{"compound": "gas-phase protolysis Rh(C2H4)2(acac) + PH3 → Rh(C2H4)2(PH2) + Hacac", "system": "Hacac: acetylacetone (enol), acac: acetylacetonate", "method": "ωB97X-D3(BJ)", "first reactant's reacting Rh–O bond length [Å]": 2.05, "Rh–O Mayer bond order in the first reactant (reacting bond)": 0.72, "first reactant's Hirshfeld charge on rhodium [e]": 0.36, "reacting H-P bond distance in reactant 2 [Å]": 1.42, "Mayer bond order of the reacting H-P bond in the second reactant": 0.98}